Calculated properties

[DFT-PBEsol] RbKLi₂Te₂ (P4mm, No. 99): atomic volume = 30 Å3/atom
[DFT-HSE06] CsRb₂InBr₃Cl (Pm, No. 6), +1.6% biaxial strain parallel to (001): computed lowest direct band-gap energy E_dir = 4.206 eV
[DFT-HSE06] zinc sulfide (P3m1, No. 156), +0.8% biaxial strain parallel to (0001): computed lowest direct band-gap energy E_dir = 3.355 eV; vs experimental value: unstrained ZnS (zincblende, F-43m): band gap 3.7 eV (300 K)
[AM05] BaSbSi (P6̄m2, No. 187): atomic volume = 31 Å3/atom